HISS predicts that an O vacancy near the interface of amorphous HfO2 on monolayer MoS2 (5.0 Å into the amorphous HfO2 from interface 2, at a site bonded to 3 Hf) (remark: one site in one model; one charge is only metastable; the defect moves or rebonds away from this site; not converged with the cell's size; a lower structure may be missing; the same calculation in HSE06 missed its lab check) has an energy separation from the monolayer MoS2 VBM up to the (+2/+1) transition level of 5.95 eV and an energy separation from the monolayer MoS2 VBM up to the (+2/0) transition level of 4.46 eV.
HSE06+D3(BJ) predicts that an S vacancy plus H close to the interface between amorphous Al2O3 and a MoS2 monolayer (within 1L MoS2, 1.5 Å away from interface no. 1) (remark: one site in one model; the passivant doesn't stay bonded at the defect; its depth differs with its charge; this method missed its lab check) has an energy separation from the monolayer MoS2 VBM up to the (+1/0) transition level of 0.95 eV.
TASK predicts that an O dangling bond backed by one Si near the amorphous SiO2/monolayer MoS2 interface (in the amorphous SiO2, 0.7 Å away from interface 2) (remark: one site in one model; a metastable level in HSE06; includes a wider rearrangement of the stack; the defect moves or rebonds away from this site; the same calculation in HSE06 missed its lab check) has an energy separation from the monolayer MoS2 VBM up to the (+1/0) transition level of 0.62 eV.
TASK gives an S vacancy near the interface of h-BN on monolayer MoS2 (1.5 Å into the monolayer MoS2 from interface 1) (remark: one site in one model; the defect moves or rebonds away from this site; includes a wider rearrangement of the stack; a broken-symmetry spin state; the same calculation in HSE06 missed its lab check) an energy separation from the monolayer MoS2 VBM up to the (0/-1) transition level of 1.38 eV.